[r2SCAN meta-GGA] Cu2SiS4 (space group I-42m): average volume per atom = 18.9 A^3/atom
[DFT-LDA] Ar (space group Fm-3m), P = 4 GPa: Voigt–Reuss–Hill shear modulus = 11.56 GPa, polycrystalline Young's modulus (Hill) = 30.66 GPa, elastic constant C11 = 37.84 GPa, elastic constant C12 = 25.20 GPa, elastic constant C44 = 17.31 GPa [experimental value: Ar (solid, Fm-3m) at ambient pressure: shear modulus 1 GPa (76.8 K, Hill average of single-crystal elastic constants), Young's modulus 3.5 GPa (0 K)]
[SevenNet-0 (machine-learned potential)] SnNi6Ca2C (space group R-3m): average volume per atom = 15.7 A^3/atom
[HISS] ReMoPBi3 (space group Cm): average volume per atom = 20.7 A^3/atom
[PBEsol+SOC] ReSrF6 (space group R-3): maximum site-projected spin moment = 2.363 Bohr magnetons, largest magnitude of the atomic orbital moment μ_L = 0.154 Bohr magnetons
[MACE-MPA-0 (machine-learned potential)] Sn2NiInCu (space group P3m1): bulk modulus B = 68 GPa
[vdW-DF2] NiLi3H6 (space group C2/m): average DOS within approximately ±0.2 eV of the Fermi level = 0.179 states/eV per atom
[DFT (PBEsol)] AgRb5O2Te (space group P4/mmm): heat of formation = -0.98 eV/atom
[DFT (PBEsol)] Ca6Sr (space group R-3): average volume per atom = 41.7 A^3/atom
[DSH+SOC] SiSSe (space group Ima2): theoretical VBM–CBM gap = 4.05 eV
[MEAM (force field)] Fe5Co (space group Amm2), +0.8% uniaxial strain parallel to [100]: energy difference ΔE with respect to the unstrained lattice = 0.562 meV per atom, stress along the uniaxial loading direction (positive for tension) = 1.878 GPa
[PBEsol+D3(BJ)] C10H6Cl2N2S2 (space group P-1), at 1 GPa: theoretical E_g^dir = 2.495 eV
[HSE06 hybrid DFT] Ga3Zn4CuY2 (space group P-4m2), biaxially strained by -1% in the (100) plane: average volume per atom = 17.8 A^3/atom
[mBEEF] Ta2NiCo6Si2 (space group P3m1) (remark: doubtful: it includes the strain energy of another functional's geometry): heat of formation = -0.17 eV/atom
[PET-OMat-S (machine-learned potential)] Ge6SnSi3C6 (space group Pm), +2% biaxial strain in the (001) plane: average volume per atom = 14.8 A^3/atom
[HSE06 hybrid DFT] FeCoPd6 (space group P4/mmm), -2.25% biaxial strain in the (001) plane: average DOS within approximately ±0.2 eV of the Fermi level = 0.469 states/eV per atom, spin polarisation in the vicinity of the Fermi level = -54.74 %, maximum site-projected spin moment = 3.771 Bohr magnetons